Simulation summary

rev-vdW-DF2 predicts that the reaction AlBr2I* → AlBrI* + Br* on Al-terminated D023-ZrAl3(110) has an Al–Br distance in the transition state, breaking bond of 2.94 Å, an imaginary frequency of the transition state (magnitude, rigid slab) of 43 cm-1, a net Bader charge of the adsorbate at the transition state of -1.34 e and a ZPE correction to Ea,fwd of -0.01 eV.